Calculated properties

compound; space group; theory; result
PdSSn; Pca2_1, No. 29; DFT (r2SCAN); "shear modulus 50.5 GPa; Young's modulus of elasticity 131 GPa; Poisson's ratio 0.29; crystal density 7.26 g/cm^3; hydrostatic bulk modulus 104 GPa; universal elastic anisotropy index 0.29"
BaPt2In2; I4/mmm; DFT (r2SCAN); "magnitude of CQ(In) 59.7 MHz; highest nuclear quadrupole resonance frequency of indium 9.95 MHz"
F6Fr2Pu; P-3m1, No. 164; r2SCAN+U; magnetic moment 0.44 μB per atom
Br6PbTlU; P-31c, No. 163; r2SCAN+U; formation energy from the elements -1.37 eV per atom
ZrTiRh; Imma; DFT (r2SCAN); formation energy from the elements -0.67 eV per atom
GeNa2Se4U; P2/m, No. 10; r2SCAN+rVV10; "dNN(U–Se) 2.79 Å; dNN(Ge–Se) 2.82 Å; dNN(Na–Se) 2.99 Å"
Ba2CaSr9; P4/mmm, No. 123; DFT (r2SCAN); crystal density 2.64 g/cm^3
C18H16N2; P-1, No. 2; r2SCAN+rVV10; theoretical band-gap energy 2.22 eV
AlCrGe; Fdd2, No. 43; DFT (r2SCAN); "C11 209 GPa; C12 51.8 GPa; C13 25.2 GPa; C22 219 GPa; C23 15.8 GPa; C33 171 GPa"
Na3Sc2InO6; C2/m; r2SCAN shifted to the HSE06 gap; "RI (long-wavelength limit) 1.85; electronic part of the relative permittivity (εel) 3.43; refractive index at 589 nm 1.89; optical birefringence (λ → ∞) 0.098; birefringence at 589 nm 0.106; Abbe value 36"
Pt3Zn8; C2/m, No. 12; DFT (r2SCAN); C46 -12.5 GPa
CdCsI6U; P312, No. 149; r2SCAN+U; magnetic moment 0.33 μB per atom
Ga4SnTe7; Pmn2_1, No. 31; r2SCAN+rVV10 shifted to the HSE06 gap; "theoretical onset–gap separation (E_onset − E_gap) 0.24 eV; energy at which direct absorption first reaches 10 per micrometre 2.17 eV; direct-transition absorption coefficient α(589 nm) 6.1 per μm; theoretical maximum power conversion efficiency of a 0.5 μm thick solar cell from direct absorption 24.5 %"
HfS3Sc; P2_1/m, No. 11; DFT (r2SCAN); "mean Sc Bader volume 10.4 Å³; mean Hf Bader volume 12.8 Å³; mean S Bader volume 27.2 Å³"
Ag2AsSbSe4; Imma, No. 74; DFT (r2SCAN); "plasma energy ħω_p 1.09 eV; RMS Fermi velocity 3.77 ×10⁵ m/s; ρ0λ product 169 ×10⁻¹⁶ Ω m²; minimum plasma frequency 0.94 eV; maximum plasma energy ħω_p 1.34 eV; best-axis ρλ 128 ×10⁻¹⁶ Ω m²"
BiFeO3; C2/m; r2SCAN+U; "dNN(Fe–O) 1.93 Å; dNN(Bi–O) 2.18 Å"